Simulation summary

[HSE06-D3//r2SCAN+rVV10] BCl3 on α-cristobalite SiO2(101) with 4.9 single silanols per nm², coverage 0.61 per nm², intact (remark: the same calculation in r2SCAN+rVV10 missed its lab check): E_ads (negative for stable adsorption) = -0.74 eV
[HSE06-D3//r2SCAN+rVV10] Hf(OEt)4 adsorbed on hydroxylated α-Al2O3(0001), with 15.3 bridging OH per nm², coverage 0.73 per nm², intact (remark: not checked against measurements; counts from the monomer, though the vapour can be largely dimers): E_ads (negative for stable adsorption) = -2.10 eV
[r2SCAN+rVV10] OH adsorbed on H-terminated Si(110), with one H on each top Si atom, coverage 0.80 per nm², intact (remark: not checked against measurements; a bond of the surface opens): E_ads (negative for stable adsorption) = -2.22 eV
[ωB97M-V//r2SCAN+rVV10] SiMe3(NEt2) adsorbed on β-Si3N4(0001) with 6.0 F and 6.0 NH per nm², coverage 0.67 per nm², intact (remark: not checked against measurements): E_ads (negative for stable adsorption) = -0.65 eV
[rev-vdW-DF2] NO/(2×1)-O/Mo(110) with half a monolayer of threefold-site O, coverage 0.89 per nm², intact (remark: not checked against measurements; a bond of the surface opens): E_ads (negative for stable adsorption) = -2.98 eV
[r2SCAN+rVV10] Ta(NMe2)5 adsorbed on amorphous HfO2 with 6.7 OH per nm², coverage 0.84 per nm², intact (remark: not checked against measurements; one small patch, and a learned potential made the glass; a bond of the surface opens): E_ads (negative for stable adsorption) = -1.74 eV
[vdW-DF2] CoCp(CO)2 adsorbed on bare Ru(0001), coverage 0.99 per nm², intact (remark: the same calculation in r2SCAN+rVV10 missed its lab check; at best metastable, as a reacted form is lower in r2SCAN+rVV10): E_ads (negative for stable adsorption) = -1.57 eV
[RPA@PBEsol//r2SCAN+rVV10] SiCl4 on an initially clean (100) surface of TiN, coverage 0.86 per nm², intact (remark: not checked against measurements; at best metastable, as a reacted form is lower in r2SCAN+rVV10): E_ads (negative for stable adsorption) = -1.71 eV
[RPBE-D3//r2SCAN+rVV10] EtOH adsorbed on fluorinated bixbyite In2O3(111), with 3.4 bridging F per nm², coverage 0.56 per nm², intact (remark: not checked against measurements): E_ads (negative for stable adsorption) = -1.09 eV